First-principles data

Ba2FeInO6 (space group Fm-3m) | r²SCAN (remark: not the ground state) | theoretical density 6.840 g cm⁻³ | mean distance to the closest neighbouring atom 2.103 Å | lattice parameter a 8.070 Å | mean Fe-site bond distance (CN = 6) 1.880 Å
NbIrSn (space group F-43m), -0.8% biaxial strain in the (001) plane | r²SCAN | theoretical density 11.32 g cm⁻³ | mean distance to the closest neighbouring atom 2.679 Å | shortest center-to-vertex distance in the Nb coordination polyhedron 2.679 Å | d_max from Nb to its first coordination shell 2.679 Å | out-of-plane strain normal to (001) 0.799 %
bcc Mo, -3% [001] uniaxial strain | r²SCAN | theoretical density 10.34 g cm⁻³ | mean distance to the closest neighbouring atom 2.716 Å | shortest center-to-vertex distance in the Mo coordination polyhedron 2.716 Å | d_max from Mo to its first coordination shell 2.716 Å | mean transverse normal strain 0.786 %; vs experiment: unstrained Mo (cubic, Im-3m): density = 10.2 g/cm³
LaAu2Zn3 (space group P6/mmm) | r²SCAN | theoretical density 10.52 g cm⁻³ | mean distance to the closest neighbouring atom 2.792 Å | lattice parameter a 5.486 Å | cell parameter along the c axis 4.415 Å | mean Au-site bond distance (CN = 6) 2.717 Å